First-principles data

We ran r²SCAN+U on GaVO₃ (space group Cmcm) and found that its shear modulus of elasticity is 92.9 GPa, its E is 242 GPa, its Poisson's ratio σ is 0.30, its density is 5.55 g/cc, its bulk modulus (K) is 204 GPa and its A^U is 0.80. When Ba₂Tb₂Cu₂Ti₂O₁₁ (space group P4/mmm) is calculated with DFT-r2SCAN, the shear modulus of elasticity is 83.0 GPa, the E is 209 GPa, the Poisson's ratio σ is 0.26, the density is 6.99 g/cc, the bulk modulus (K) is 138 GPa and the A^U is 0.47. We ran DFT-r2SCAN on Zr2Ru6C (space group Fm-3m) and found that its shear modulus of elasticity is 121 GPa, its E is 314 GPa, its Poisson's ratio σ is 0.30, its density is 10.4 g/cc, its bulk modulus (K) is 260 GPa and its A^U is 0.40. We ran DFT-r2SCAN on Nb₂VIr (space group Ama2) and found that its shear modulus of elasticity is 113 GPa, its E is 292 GPa, its Poisson's ratio σ is 0.30, its density is 11.2 g/cc, its bulk modulus (K) is 237 GPa and its A^U is 0.40. When Ba₂CuAsO (space group P2₁/m) is calculated with r²SCAN+rVV10, the shear modulus of elasticity is 29.8 GPa, the E is 76.0 GPa, the Poisson's ratio σ is 0.28, the density is 5.89 g/cc, the bulk modulus (K) is 55.8 GPa and the A^U is 0.23. We ran DFT-r2SCAN on CaNiGe₂ (space group Cmcm) and found that its shear modulus of elasticity is 42.4 GPa, its E is 109 GPa, its Poisson's ratio σ is 0.29, its density is 5.56 g/cc, its bulk modulus (K) is 83.3 GPa and its A^U is 0.31. We ran r²SCAN+U+rVV10 on K₄MnRu₄(CO₃)₈·8H₂O (space group P1̄) and found that its shear modulus of elasticity is 12.2 GPa, its E is 32.4 GPa, its Poisson's ratio σ is 0.33, its density is 2.93 g/cc, its bulk modulus (K) is 27.6 GPa and its A^U is 2.6. We ran DFT-r2SCAN on MnPd₁₄Sb (space group P4/mmm) and found that its shear modulus of elasticity is 45.0 GPa, its E is 124 GPa, its Poisson's ratio σ is 0.38, its density is 11.4 g/cc, its bulk modulus (K) is 175 GPa and its A^U is 2.2. In experiments on Mo3Si (Pm-3n), the Young's modulus is 304.11 GPa and the density is 8.97 g/cm³ (cubic, theoretical density). We ran DFT-r2SCAN on A15 Mo₃Si (space group Pm3̄n) and found that its shear modulus of elasticity is 140 GPa, its E is 357 GPa, its Poisson's ratio σ is 0.28, its density is 9.00 g/cc, its bulk modulus (K) is 265 GPa and its A^U is 0.17. When HfNi₃ (space group R3̄m) is calculated with DFT-r2SCAN, the shear modulus of elasticity is 91.9 GPa, the E is 239 GPa, the Poisson's ratio σ is 0.30, the density is 11.7 g/cc, the bulk modulus (K) is 201 GPa and the A^U is 0.12. We ran DFT-r2SCAN on Rh₂ZnB (space group Cmcm) and found that its shear modulus of elasticity is 91.3 GPa, its E is 241 GPa, its Poisson's ratio σ is 0.32, its density is 9.90 g/cc, its bulk modulus (K) is 223 GPa and its A^U is 0.40. We ran r²SCAN+rVV10 on Hg3CdSe4 (space group I-42m) and found that its shear modulus of elasticity is 12.8 GPa, its E is 35.4 GPa, its Poisson's ratio σ is 0.38, its density is 7.41 g/cc, its bulk modulus (K) is 51.0 GPa and its A^U is 1.6.